First-principles data

[HSE] In4As3Sb (space group P-4m2, No. 115), neutral missing indium atom (next to 2 As and 2 Sb), 32-site supercell, all Δμ = 0 relative to the elemental phases (remark: doubtful: it includes the strain energy of another functional's geometry): E_f = 3.46 eV
[LDA] Ca2ZnNSb (space group P4/mmm, No. 123), neutral zinc-on-calcium antisite defect, 30-site supercell, all Δμ = 0 relative to the elemental phases (remark: doubtful: it includes the strain energy of another functional's geometry): E_f = 3.32 eV
[MACE-MPA-0 (machine-learned potential)] MgTl2SnTe4 (space group I-42m, No. 121), neutral missing tin atom, 32-site supercell, all Δμ = 0 relative to the elemental phases: E_f = 1.33 eV
[LDA] P (space group Amm2, No. 38), neutral phosphorus vacancy (site 1 of 4), 24-site supercell, all Δμ = 0 relative to the elemental phases (remark: doubtful: it includes the strain energy of another functional's geometry): E_f = 0.77 eV
[r²SCAN] Si6CGe5 (space group C222), neutral Ge interstitial, 24-atom cell, from the pure elements: E_f = 3.51 eV
[PET-MAD-S 1.6 (machine-learned potential)] MgLaCoAl2 (space group P4/mmm, No. 123), neutral missing aluminum atom, 30-site supercell, all Δμ = 0 relative to the elemental phases: E_f = 2.22 eV
[PET-OMat-S (machine-learned potential)] ScGe3 (space group Cmcm, No. 63), neutral interstitial nitrogen, supercell size: 32 atoms, chemical potential limit: Sc-rich: E_f = 0.37 eV
[SevenNet-0 (machine-learned potential)] KNaSn2Cl6 (space group R3, No. 146), neutral sodium-on-tin antisite defect (6-fold site), 30-site supercell, all Δμ = 0 relative to the elemental phases: E_f = -1.44 eV
[MACE-MPA-0 (machine-learned potential)] Sc2IrAl (space group Fm-3m, No. 225), neutral missing aluminum atom, 32-site supercell, all Δμ = 0 relative to the elemental phases: E_f = 0.46 eV
[PET-OMAD-S (machine-learned potential)] La2Ag3Cu2 (space group C2/m, No. 12), neutral missing lanthanum atom, 28-site supercell, all Δμ = 0 relative to the elemental phases: E_f = 2.53 eV
[r2SCAN+SOC] TaIr7 (space group Fm-3m, No. 225), neutral tantalum-on-iridium antisite defect (next to 10 Ir and 2 Ta), supercell size: 32 atoms, chemical potential limit: Ir-rich (remark: doubtful): E_f = 1.62 eV
[vdW-DF2] Sr2Pd3AgBi4 (space group P-4m2), neutral Sr vacancy, 30-atom cell, from the pure elements (remark: doubtful: it includes the strain energy of another functional's geometry): E_f = 2.70 eV